DFT results

Al$_{0.8125}$Ga$_{0.1875}$N/In$_{0.0625}$Al$_{0.0625}$Ga$_{0.875}$N heterojunction, strained to GaN (0001)
functional: HSE06+SOC
electron barrier from the first layer into the second: -1.126 eV
calculated first layer's gap: 4.669 eV
calculated second layer's gap: 3.071 eV

Pnma MoO3(100) on Fd-3m ZnGa2O4(100)
functional: r2SCAN+rVV10
work of separation: 0.81 J/m²
shortest distance across: 1.90 Å
interface dipole: -0.23 eV

HfB2 on Ga2AsSb(001)
functional: r2SCAN with HSE06 band edges
remark: this method failed a lab check: a barrier's change between two contacts on one III–V crystal; this method failed a lab check: a barrier's change between two nitrides or other such compounds on Si or Ge
electron barrier: 0.15 eV
hole barrier: 0.27 eV

I-42d MgGeAs2(110) on I-42d AgAlSe2(110)
functional: r2SCAN+rVV10
work of separation: 1.30 J/m²
shortest distance across: 2.41 Å
interface dipole: -0.23 eV

hexagonal InN (11$\bar{2}$0)/tetragonal BaTiO$_{3}$ (110)
functional: r2SCAN+rVV10
work of separation: 1.35 J/m²
shortest distance across: 2.05 Å
interface dipole: 0.58 eV

Cd(0001) on ZnO(10−10) (wurtzite structure)
functional: r2SCAN+rVV10
spacing: 2.35 Å

cubic MgSe$_{2}$ (110)/cubic La$_{2}$O$_{3}$ (110) junction
functional: r2SCAN+rVV10 with HSE06 band edges
valence offset (film less substrate): 1.10 eV
conduction offset (film less substrate): -1.15 eV

Pnma ZrPtGe(001) on R-3m TlErS2(0001)
functional: r2SCAN+rVV10
remark: this method failed a lab check: work of separation
work of separation: 0.95 J/m²

PtSTe/HfS$_{2}$ vdW heterojunction
functional: HSE06 with r2SCAN's spin-orbit shift
remark: unreliable, as it has next to no gap
calculated lower sheet's gap: 2.007 eV
calculated upper sheet's gap: 1.230 eV

nitrogen occupying the phosphorus site at the boundary between the In$_{0.5}$Al$_{0.5}$P layer and the underlying In$_{0.5}$Ga$_{0.5}$P(001), 1.55×10¹⁴ per cm²
functional: r²SCAN
energy relative to the main interface site (in place of P, in the interior of In0.5Ga0.5P): 0.63 eV
energy relative to the main interface site (in place of P, in the seventh atomic layer of In0.5Ga0.5P): 0.63 eV
energy relative to the main interface site (in place of P, in the third atomic layer of In0.5Ga0.5P): 0.63 eV
energy relative to the main interface site (in place of P, in the first atomic layer of In0.5Ga0.5P): 0.31 eV
energy relative to the main interface site (in place of P, in the second atomic layer of In0.5Al0.5P): 0.00 eV
energy relative to the main interface site (in place of P, in the interior of In0.5Al0.5P): 0.01 eV

P63/mmc Zr(0001) on P-4m2 InGaP2(112) [zincblende (110)]
functional: r2SCAN+rVV10 with HSE06 band edges
remark: this method failed a lab check: a barrier's change between two metals on one substrate
electron barrier: 0.61 eV
hole barrier: 1.17 eV

NiAl(001)/GaAs(001) heterojunction with Mg replacing Ga at the interface, 1.56×10¹⁴ per cm²
functional: HSE06
remark: a lone dopant may differ; an idealized interface; the same calculation in r2SCAN failed its lab check on Si and Ge
electron barrier: 0.82 eV
hole barrier: 0.53 eV

fcc Pd (111)/hexagonal MoSe$_{2}$ (0001)
functional: r2SCAN+rVV10
remark: this method failed a lab check: work of separation
work of separation: 1.41 J/m²

Ta-terminated CuAl2-type Ta$_{2}$B (001) covered by Ag (111)
functional: r2SCAN+rVV10
work of separation: 3.28 J/m²
work of adhesion (at most twice the metal's surface energy): 2.48 J/m²
contact angle: 0 degrees
spacing: 2.43 Å

crystalline Ti$_{3}$NbC$_{4}$/HfO$_{2}$
functional: r²SCAN
remark: a learned potential made the glass
work function of the parted electrode: 3.840 eV
unrelaxed work of separation: 1.756 J/m²

Ge substituting for Ga at the TiN(111)/GaN(10$\bar{1}$0) interface, 3.03×10¹⁴ per cm²
functional: HSE06
remark: a nearly equal site gives another shift; the reference site may not be converged; a lone dopant may differ; an idealized interface; the same calculation in r2SCAN failed its lab check on Si and Ge
segregation energy (from the interior of GaN): -1.91 eV